Simulation summary

The band of the Mo-F stretch of F bonded to Mo (mixed with the Al-O stretch of OH bonded to two Al; one mode per cell) at the reacting site before the step O-H* + (O)2MoF4* → (O)3MoF3* + HF (earlier: MoF6 binds at O-H and loses F as HF, then the grafted group loses F as HF to another O-H) on hydroxylated α-Al2O3(0001), with 15.3 bridging OH per nm² (1.4 nm² cell) was studied in r²SCAN+rVV10 (remark: less sure, as it couples to atoms that were held), where its share of the assigned vibration in the band equals 40 %.
The band of the Hf-O stretch of OH bonded to two Hf (mixed with the Hf-F stretch of F bonded to Hf and W; the higher in wavenumber of 2 such; one mode per cell) at the reacting site after the step O-H* + WF6 → O-WF5* + HF on hydroxylated m-HfO<sub>2</sub>(-111) with 2.3 terminal and 2.3 bridging OH groups per nm² (lateral cell size 1.3 nm²) was studied in r²SCAN+rVV10 (remark: other bonds also changed, which the equation doesn't show; the product may have lower forms; less sure, as it couples to atoms that were held), where its share of the assigned vibration in the band equals 69 %.
Within r²SCAN+rVV10, the band of the torsion of CH3 bonded to N (the higher in wavenumber of 2 such; 3 modes per cell) at the reacting site after the step C-H* + Hf(NMe2)4 → C-Hf(NMe2)3* + HNMe2 on diamond(111) with 1 ML of H (one on each surface C atom) (lateral cell size 0.9 nm²) (remark: the product may have lower forms) is found to have a share of the assigned vibration in the band of 72 %.
Within r²SCAN+rVV10, the band of the rock of CH3 bonded to Si (mixed with the antisymmetric Si-C stretch of CH3 bonded to Si; motion of the slab's own bonds; the 3rd highest in wavenumber of 3 such; 2 modes per cell) at the reacting site before the step O-SiMe3* + ZrCp(NMe2)3 → O-Zr(C5H5)(NMe2)2* + SiMe3(NMe2) (earlier: SiMe3(NMe2) binds at O-H and loses NMe2 as HNMe2) on α-cristobalite SiO<sub>2</sub>(101) with a single-silanol density of 4.9 nm⁻² (lateral cell size 1.6 nm²) (remark: less sure, as it couples to atoms that were held) is found to have a share of the assigned vibration in the band of 51 %.
The band of the bend of NH bonded to Hf and N (mixed with the twist of NH2 bonded to Hf and N; one mode per cell) at the reacting site after the step N-HfCl3* + N2H4 → N-HfCl2(NHNH2)* + HCl (earlier: HfCl4 binds at N-H and loses Cl as HCl) on β-phase Si<sub>3</sub>N<sub>4</sub> (0001) surface with areal densities of 6.0 NH<sub>2</sub>/nm² and 6.0 NH/nm² (lateral cell size 1.5 nm²) was studied in r²SCAN+rVV10 (remark: the product may have lower forms), where its share of the assigned vibration in the band equals 68 %.
The band of the umbrella of CH3 bonded to C (mixed with the wag of CH2 bonded to C and N; 2 modes per cell) at the reacting site before the step O-SiH2(NEt2)* + H2O → O-SiH2(OH)* + HNEt2 (earlier: SiH2(NEt2)2 binds at O-H and loses NEt2 as HNEt2) on amorphous InGaZnO4 with 6.9 OH per nm² (1.2 nm² cell) was studied in r²SCAN+rVV10 (remark: one small patch, and a learned potential made the glass), where its share of the assigned vibration in the band equals 79 %.
The band of the rock of CH3 bonded to Si (mixed with the wag of SiH2 bonded to C and Si; 2 modes per cell) at the reacting site after the step SiH3CH3(g) → SiH2CH3* + H* (at the two atoms of one dimer (bare Si and bare Si)) on clean Si<sub>0.5</sub>Ge<sub>0.5</sub>(001)-2×1 (lateral cell size 2.5 nm²) was studied in r²SCAN+rVV10 (remark: the product may have lower forms), where its share of the assigned vibration in the band equals 64 %.
Within r²SCAN+rVV10, the band of the skeletal bend at CH bonded to two C and two Mo (mixed with the skeletal bend at C bonded to two C and two Mo; the higher in wavenumber of 2 such; one mode per cell) at the reacting site after the step C5H5* → C5H4* + H* (earlier: Cp is adsorbed alone) on adsorbate-free Mo(110) (lateral cell size 1.1 nm²) (remark: the product may have lower forms) is found to have a share of the assigned vibration in the band of 41 %.
Within r²SCAN+rVV10, the band of the antisymmetric deformation of CH3 bonded to Si (mixed with the antisymmetric deformation of CH3 bonded to Al; 4 modes per cell) at the reacting site after the step SiMe3* → SiMe2* + Me* (earlier: SiMe3(NMe2) dissociates at its bond to NMe2) on adsorbate-free Al(111) (lateral cell size 1.1 nm²) (remark: the product may have lower forms) is found to have a share of the assigned vibration in the band of 71 %.
The band of the antisymmetric La-O stretch of OH bonded to three La (mixed with the bend of OH bonded to three La; 2 modes per cell) at the reacting site after the step O-H* + MoO2Cl2 → O-MoO2Cl* + HCl on hydroxylated hexagonal La<sub>2</sub>O<sub>3</sub>(0001) at a coverage of 10.0 OH per nm² (lateral cell size 1.2 nm²) was studied in r²SCAN+rVV10 (remark: one of several forms of this termination; the product may have lower forms; less sure, as it couples to atoms that were held), where its share of the assigned vibration in the band equals 38 %.
The band of the Ge-B stretch of BH2 bonded to two Ge (mixed with the skeletal bend at GeH bonded to B, Ge and two Si; the higher in wavenumber of 2 such; one mode per cell) at the reacting site after the step BH3(g) + H* → BH2* + H2(g) (at a surface Ge atom next to Ge) on Si(001)-(2×1):H surface (lateral cell size 2.4 nm²) was studied in r²SCAN+rVV10 (remark: the product may have lower forms), where its share of the assigned vibration in the band equals 65 %.